First-principles data

double perovskite Sr₂YTaO₆, electrons in the conduction band
functional: HSE06 with spin–orbit coupling
highest power factor over relaxation time (with a coefficient of at least 100 microvolt per K, 300 K): 10 ×10¹⁰ W/(m K² s)

Sr₇Zr(BO₃)₆ in R3̄, rhombohedral, electrons in the conduction band
functional: HSE06 with spin–orbit coupling
highest power factor over relaxation time (300 K): 3.1 ×10¹⁰ W/(m K² s)
highest power factor over relaxation time (600 K): 4.7 ×10¹⁰ W/(m K² s)
highest power factor over relaxation time (900 K): 4.6 ×10¹⁰ W/(m K² s)

La₃YO₆ in R3̄, rhombohedral, p-type conduction
functional: r2SCAN with spin–orbit coupling
remark: The holes are so heavy that they may hop rather than move in bands, which the calculation assumes
highest power factor over relaxation time (300 K): 8.3 ×10¹⁰ W/(m K² s)
highest power factor over relaxation time (600 K): 8.1 ×10¹⁰ W/(m K² s)
highest power factor over relaxation time (900 K): 8.1 ×10¹⁰ W/(m K² s)

GaGeSe in R3̄m, rhombohedral, p-type conduction
functional: r2SCAN with spin–orbit coupling
remark: The undoped crystal's own electrons and holes change the coefficient by 10 μV/K or more up to 10¹⁸ per cm³ at 900 K, and the second set's often at heavier doping and lower temperature too. Those values hang on the gap, and on giving electrons and holes the same relaxation time. r2SCAN usually makes a gap too narrow. HSE06 gives these bands a gap of 0.98 eV
highest power factor over relaxation time (300 K): 6.3 ×10¹⁰ W/(m K² s)
highest power factor over relaxation time (600 K): 16 ×10¹⁰ W/(m K² s)
highest power factor over relaxation time (900 K): 31 ×10¹⁰ W/(m K² s)

CaGe₄O₉ in C2, monoclinic, electrons in the conduction band
functional: r2SCAN with spin–orbit coupling
highest power factor over relaxation time (300 K): 2.5 ×10¹⁰ W/(m K² s)
highest power factor over relaxation time (600 K): 6.9 ×10¹⁰ W/(m K² s)
highest power factor over relaxation time (900 K): 12 ×10¹⁰ W/(m K² s)

CoSc₇Cl₁₂ in R3̄, rhombohedral, electrons in the conduction band
functional: r2SCAN with spin–orbit coupling
remark: The undoped crystal's own electrons and holes change the coefficient by 10 μV/K or more up to 10²⁰ per cm³ at 300 K, up to 10²¹ at 600 K and up to 10²¹ at 900 K, and the second set's often at heavier doping and lower temperature too. Those values, of which some even have their sign reversed, hang on the gap, and on giving electrons and holes the same relaxation time. r2SCAN usually makes a gap too narrow. HSE06 gives these bands a gap of 0.65 eV; The electrons are so heavy that they may hop rather than move in bands, which the calculation assumes
highest power factor over relaxation time (300 K): 2.3 ×10¹⁰ W/(m K² s)
highest power factor over relaxation time (600 K): 0.18 ×10¹⁰ W/(m K² s)

ordered BaTe₀.₅Se₀.₂₅S₀.₂₅ in P2/m, monoclinic, p-type conduction
functional: r2SCAN with spin–orbit coupling
highest power factor over relaxation time (with a coefficient of at least 100 microvolt per K, 300 K): 3.7 ×10¹⁰ W/(m K² s)
highest power factor over relaxation time (with a coefficient of at least 100 microvolt per K, 600 K): 17 ×10¹⁰ W/(m K² s)

Ba₂GaHP₄O₁₄ in P1̄, triclinic, electrons in the conduction band
functional: r2SCAN with spin–orbit coupling
highest power factor over relaxation time (300 K): 2.9 ×10¹⁰ W/(m K² s)
highest power factor over relaxation time (600 K): 7.9 ×10¹⁰ W/(m K² s)
highest power factor over relaxation time (900 K): 13 ×10¹⁰ W/(m K² s)

ordered Mg₀.₅Zn₀.₅Te in Cm, monoclinic, p-type conduction
functional: r2SCAN with spin–orbit coupling
highest power factor over relaxation time (300 K): 6.0 ×10¹⁰ W/(m K² s)
highest power factor over relaxation time (600 K): 17 ×10¹⁰ W/(m K² s)
highest power factor over relaxation time (900 K): 29 ×10¹⁰ W/(m K² s)

spinel ZnGa₂O₄, electrons in the conduction band
functional: HSE06 with spin–orbit coupling
highest power factor over relaxation time (300 K): 2.2 ×10¹⁰ W/(m K² s)
highest power factor over relaxation time (600 K): 6.0 ×10¹⁰ W/(m K² s)
highest power factor over relaxation time (900 K): 11 ×10¹⁰ W/(m K² s)

Sr₂Bi₂O₇ in Imma, orthorhombic, electrons in the conduction band
functional: r2SCAN with spin–orbit coupling
remark: The undoped crystal's own electrons and holes change the coefficient by 10 μV/K or more up to 10¹⁸ per cm³ at 900 K, and the second set's often at heavier doping and lower temperature too. Those values hang on the gap, and on giving electrons and holes the same relaxation time. r2SCAN usually makes a gap too narrow. HSE06 gives these bands a gap of 1.71 eV
highest power factor over relaxation time (300 K): 2.2 ×10¹⁰ W/(m K² s)
highest power factor over relaxation time (600 K): 6.2 ×10¹⁰ W/(m K² s)
highest power factor over relaxation time (900 K): 11 ×10¹⁰ W/(m K² s)

C6H6CdN4O4 in P-1, holes
functional: r2SCAN with spin–orbit coupling
remark: The holes are so heavy that they may hop rather than move in bands, which the calculation assumes
highest power factor over relaxation time (300 K): 4.2 ×10¹⁰ W/(m K² s)
highest power factor over relaxation time (600 K): 3.3 ×10¹⁰ W/(m K² s)
highest power factor over relaxation time (900 K): 3.2 ×10¹⁰ W/(m K² s)

Zr3Ni4Sb2As2 in I-42m, electrons
functional: HSE06 with spin–orbit coupling
highest power factor over relaxation time (with a coefficient of at least 100 microvolt per K, 300 K): 10 ×10¹⁰ W/(m K² s)

AgBiSnS3 in P21/m, holes
functional: HSE06 with spin–orbit coupling
highest power factor over relaxation time (300 K): 8.3 ×10¹⁰ W/(m K² s)
highest power factor over relaxation time (600 K): 22 ×10¹⁰ W/(m K² s)
highest power factor over relaxation time (900 K): 33 ×10¹⁰ W/(m K² s)

SrTa₂O₃(PO₄)₂ in R3̄m, rhombohedral, electrons in the conduction band
functional: HSE06 with spin–orbit coupling
highest power factor over relaxation time (with a coefficient of at least 100 microvolt per K, 300 K): 4.7 ×10¹⁰ W/(m K² s)

AgCuIn₂Se₄ in I4̄, tetragonal, p-type conduction
functional: r2SCAN with spin–orbit coupling
remark: The undoped crystal's own electrons and holes change the coefficient by 10 μV/K or more up to 10¹⁸ per cm³ at 300 K, up to 10¹⁹ at 600 K and up to 10²⁰ at 900 K, and the second set's often at heavier doping and lower temperature too. Those values, of which some even have their sign reversed, hang on the gap, and on giving electrons and holes the same relaxation time. r2SCAN usually makes a gap too narrow. HSE06 gives these bands a gap of 0.77 eV
highest power factor over relaxation time (with a coefficient of at least 100 microvolt per K, 300 K): 12 ×10¹⁰ W/(m K² s)

Y₄N₂Te₂S in C2/m, monoclinic, electrons in the conduction band
functional: r2SCAN with spin–orbit coupling
remark: The undoped crystal's own electrons and holes change the coefficient by 10 μV/K or more up to 10¹⁸ per cm³ at 900 K, and the second set's often at heavier doping and lower temperature too. Those values hang on the gap, and on giving electrons and holes the same relaxation time. r2SCAN usually makes a gap too narrow. HSE06 gives these bands a gap of 1.51 eV
highest power factor over relaxation time (300 K): 10 ×10¹⁰ W/(m K² s)
highest power factor over relaxation time (600 K): 21 ×10¹⁰ W/(m K² s)
highest power factor over relaxation time (900 K): 28 ×10¹⁰ W/(m K² s)

OsSbTe in P2₁/c, monoclinic, electrons in the conduction band
functional: HSE06 with spin–orbit coupling
highest power factor over relaxation time (300 K): 8.4 ×10¹⁰ W/(m K² s)
highest power factor over relaxation time (600 K): 25 ×10¹⁰ W/(m K² s)
highest power factor over relaxation time (900 K): 37 ×10¹⁰ W/(m K² s)

fluorite-type RaF₂, p-type conduction
functional: HSE06 with spin–orbit coupling
highest power factor over relaxation time (300 K): 21 ×10¹⁰ W/(m K² s)
highest power factor over relaxation time (600 K): 24 ×10¹⁰ W/(m K² s)
highest power factor over relaxation time (900 K): 21 ×10¹⁰ W/(m K² s)

Ca₆Te₅Se in C2/m, monoclinic, p-type conduction
functional: r2SCAN with spin–orbit coupling
highest power factor over relaxation time (300 K): 5.1 ×10¹⁰ W/(m K² s)
highest power factor over relaxation time (600 K): 14 ×10¹⁰ W/(m K² s)
highest power factor over relaxation time (900 K): 23 ×10¹⁰ W/(m K² s)

C₆H₁₂CaO₁₄P₂ in P1̄, triclinic, electrons in the conduction band
functional: HSE06 with spin–orbit coupling
highest power factor over relaxation time (300 K): 6.3 ×10¹⁰ W/(m K² s)
highest power factor over relaxation time (600 K): 10 ×10¹⁰ W/(m K² s)
highest power factor over relaxation time (900 K): 11 ×10¹⁰ W/(m K² s)

Cs₂In₃ in I4/mmm, tetragonal, electrons in the conduction band
functional: HSE06 with spin–orbit coupling
highest power factor over relaxation time (300 K): 8.0 ×10¹⁰ W/(m K² s)
highest power factor over relaxation time (600 K): 15 ×10¹⁰ W/(m K² s)
highest power factor over relaxation time (900 K): 22 ×10¹⁰ W/(m K² s)

K2Sn2O3 in I213, holes
functional: r2SCAN with spin–orbit coupling
highest power factor over relaxation time (300 K): 2.0 ×10¹⁰ W/(m K² s)
highest power factor over relaxation time (600 K): 5.5 ×10¹⁰ W/(m K² s)
highest power factor over relaxation time (900 K): 9.9 ×10¹⁰ W/(m K² s)

Sr₂SiSe₂S₂ in P2₁/m, monoclinic, electrons in the conduction band
functional: HSE06 with spin–orbit coupling
highest power factor over relaxation time (300 K): 5.3 ×10¹⁰ W/(m K² s)
highest power factor over relaxation time (600 K): 19 ×10¹⁰ W/(m K² s)
highest power factor over relaxation time (900 K): 36 ×10¹⁰ W/(m K² s)